Computed values

r2SCAN meta-GGA gives Co2CrIn [Fm-3m, no. 225] an occupation n_5p per In atom of 2.7 and a DOS-weighted average of E − EF over occupied In 5p states of -3.30 eV.
r2SCAN meta-GGA predicts that Ba3GeO5 [P4/ncc, no. 130] has an occupation n_2p per O atom of 5.3 and an oxygen 2p band centre (filled states only, valence band top at zero) of -2.29 eV.
r2SCAN meta-GGA gives SrRhAl3 [P4/nmm, no. 129] an occupation n_4d per Rh atom of 8.5, a DOS-weighted average of E − EF over occupied Rh 4d states of -3.16 eV, an occupation n_3p per Al atom of 2.4 and a DOS-weighted average of E − EF over occupied Al 3p states of -3.15 eV.
r²SCAN+rVV10 predicts that C20H8N2S4 [P21/c, no. 14] has an occupation n_2p per C atom of 2.7, a carbon 2p band centre (filled states only, valence band top at zero) of -5.08 eV, an occupation n_1s per H atom of 0.7, a hydrogen 1s band centre (filled states only, valence band top at zero) of -6.63 eV, an occupation n_2p per N atom of 3.5 and a nitrogen 2p band centre (filled states only, valence band top at zero) of -3.97 eV.
r²SCAN+rVV10 predicts that ordered Ga0.2Al0.8Sb [Imm2, no. 44] has an occupation n_5p per Sb atom of 3.6 and an antimony 5p band centre (filled states only, valence band top at zero) of -2.65 eV.
r²SCAN+rVV10 predicts that Ba2P2Se6 [P21/c] has an occupation n_5p per Ba atom of 6.0, a barium 5p band centre (filled states only, valence band top at zero) of -12.17 eV, an occupation n_3p per P atom of 3.0, an occupation n_4p per Se atom of 4.7 and a selenium 4p band centre (filled states only, valence band top at zero) of -1.77 eV.
r²SCAN+rVV10 gives Ag2HfTe3 [C2/m] an occupation n_5p per Te atom of 4.5 and a tellurium 5p band centre (filled states only, valence band top at zero) of -2.78 eV.
r2SCAN meta-GGA gives WFe2Ni [I-4m2, no. 119] an occupation n_5d per W atom of 5.1, a DOS-weighted average of E − EF over occupied W 5d states of -3.28 eV, an occupation n_3d per Fe atom of 6.8, a DOS-weighted average of E − EF over occupied Fe 3d states of -2.50 eV, an occupation n_3d per Ni atom of 8.8 and a DOS-weighted average of E − EF over occupied Ni 3d states of -2.41 eV.
r2SCAN meta-GGA predicts that Ti3Fe5 [P4/mmm, no. 123] has an occupation n_3d per Ti atom of 2.9, a DOS-weighted average of E − EF over occupied Ti 3d states of -1.86 eV, an occupation n_3d per Fe atom of 6.8 and a DOS-weighted average of E − EF over occupied Fe 3d states of -2.20 eV.
r²SCAN+rVV10 predicts that Sn3As2Te6 [R-3m, no. 166] has an occupation n_5s per Sn atom of 1.8, a tin 5s band centre (filled states only, valence band top at zero) of -6.46 eV, an occupation n_5p per Sn atom of 2.0, a tin 5p band centre (filled states only, valence band top at zero) of -4.17 eV, an occupation n_4s per As atom of 1.9 and an arsenic 4s band centre (filled states only, valence band top at zero) of -11.14 eV.
r2SCAN meta-GGA gives Ba2LaBiO6 [R-3, no. 148] an occupation n_6s per Bi atom of 1.0, a bismuth 6s band centre (filled states only, valence band top at zero) of -7.75 eV, an occupation n_6p per Bi atom of 1.1, a bismuth 6p band centre (filled states only, valence band top at zero) of -3.19 eV, an occupation n_2p per O atom of 5.0 and an oxygen 2p band centre (filled states only, valence band top at zero) of -1.16 eV.
r2SCAN meta-GGA predicts that Zr2TiNi4As4 [Pm, no. 6] has an occupation n_4s per As atom of 1.6, a DOS-weighted average of E − EF over occupied As 4s states of -12.24 eV, an occupation n_4p per As atom of 3.8 and a DOS-weighted average of E − EF over occupied As 4p states of -4.44 eV.